First-principles data

We ran r²SCAN+rVV10 on the reaction O-B(OMe)2* + H2O → O-B(OH)(OMe)* + MeOH (co-reactant's ligand exchange; following O-H* + B(OMe)3 → O-B(OMe)2* + MeOH; the grafted B is bonded to one O of the surface) on (101) surface of α-cristobalite SiO2 with 4.9 Q³ silanols per nm² (lateral cell size 1.63 nm²) and found that its saddle-point distance R(B···O) of the bond formed in the reaction is 1.52 angstrom, its H-O distance at the transition state (a bond that the reaction forms, shorter of two) is 1.16 Å, its H-O distance at the transition state (a bond that the reaction forms, longer of two) is 1.27 Å, its interatomic O-H distance at the TS for the shorter of two bonds that break is 1.15 angstrom, its interatomic O-H distance at the TS for the longer of two bonds that break is 1.28 angstrom and its saddle-point distance R(B···O) of the bond broken in the reaction is 1.60 angstrom.